Computed values

CuGaSeTe in R3m was studied in rVV10, where its density of states within about 0.2 eV of the Fermi level equals 0.610 states/eV per atom.

Within PBEsol, KPbTa2O6 in Fm-3m, No. 225 is found to have a density of states within about 0.2 eV of the Fermi level of 0.246 states/eV per atom, a shear modulus (Hill average) of 89.68 GPa, a Young's modulus (Hill average) of 234.9 GPa, an elastic constant C11 of 417.0 GPa, an elastic constant C12 of 100.1 GPa and an elastic constant C44 of 60.08 GPa.

MgCdBeSnS4 in I-4, No. 82 was studied in HSE06, where its volume equals 23 Å³ per atom.

B2S2O9 in C2, No. 5 (+1.5% biaxial strain in the (001) plane) was studied in r²SCAN+D3(BJ), where its volume equals 11 Å³ per atom.